First-principles data

According to optB88-vdW//rev-vdW-DF2, the reaction MoH2(EtCp)2* → MoH2(cyclo[C(CH2CH2)CHCHCHCH])(EtCp)* + H* on Mo(110) (remark: this method puts whole depositions too far uphill) has a ΔE_rxn (species adsorbed separately) of -0.45 eV.

At the rev-vdW-DF2 level, the reaction Ru(PhEt)* → Ru* + PhEt* on Ru(10-15) (PhEt: ethylbenzene) (remark: this method puts whole depositions too far uphill) shows a ΔE_rxn (species adsorbed separately) of 0.24 eV.

At the rev-vdW-DF2//r2SCAN+rVV10 level, the reaction O-SiMe3* + OH → O-SiMe2(CH2)* + H2O (hydrogen abstraction by a radical; following O-H* + SiMe3(NMe2) → O-SiMe3* + HNMe2; the grafted Si is bonded to one O of the surface) on α-cristobalite SiO2(101) surface with a single-silanol density of 4.9 nm⁻² (surface cell area 1.63 nm²) (remark: not checked against measurements) shows a net reaction energy including product desorption, from separated reactants to separated products of -0.89 eV, a reaction energy ΔE, separated reactants → adsorbed products (before desorption) of -1.00 eV and an E_des of the gaseous product of 0.11 eV.